compound & space group & functional & B$_0$ [GPa] \\
\hline
Hf3ZrN3 & I-43m & r2SCAN & 222 \\